Computed values

crystal & space group & method & mean distance from the Sb site to its 3 nearest neighbours [Å] \\
\hline
GeSiSb$_{2}$O & Cc, #9 & PBEsol & 2.654 \\
AsSb3 & Cm & rVV10 & 2.873 \\
Ge3Si3Sb8 & Pm & PBEsol & 2.679 \\
GeSi$_{2}$Sb$_{4}$ & P2$_{1}$/m, #11 & PBEsol & 2.682 \\